| crystal | case | functional | remark | result |
|---|---|---|---|---|
| rutile TiO2 supercell (8 formula units) with 2 Al and 2 Ta substituting for Ti atoms | lowest arrangement found, stress-free, space group Imma | r2SCAN+rVV10 | not checked against measurements | share of O in the valence band edge 0.98; share of Ti in the conduction band edge 0.83; share of O in the conduction band edge 0.09; share of Ta in the conduction band edge 0.06 |
| F-doped, Ti-deficient anatase TiO2 (4 F_O + 1 V_Ti in 8 f.u.) | relaxed to zero stress, lowest-energy configuration sampled, SG P2 | r2SCAN+rVV10 | not checked against measurements | share of O in the valence band edge 0.94; share of Ti in the conduction band edge 0.98 |
| perovskite-structured SrTiO3 | (110) film coherently strained to BaSnO3, space group Cc | r2SCAN+rVV10 | not checked against measurements | share of O in the valence band edge 0.97; share of Ti in the conduction band edge 0.87; share of O in the conduction band edge 0.10 |
| a (110) superlattice of perovskite SrTiO3 and CaTiO3 | 1 and 1 cation planes in turn, stress-free, space group P42mc | r2SCAN+rVV10 | not checked against measurements | share of O in the valence band edge 0.96; share of Ti in the conduction band edge 0.94 |